Compound	Space group	Theory	Isochoric thermal pressure coefficient at 300 K calculated with the PBEsol functional [MPa/K]	a-axis thermal expansion coefficient at 300 K (PBEsol) [ppm/°C]	αb (300 K, PBEsol) [ppm/°C]	c-axis coefficient of thermal expansion αc at 300 K calculated with PBEsol [ppm/°C]
CuGe2P2	I41/amd	PBEsol, quasi-harmonic to first order	1.36	6.9	6.9	2.2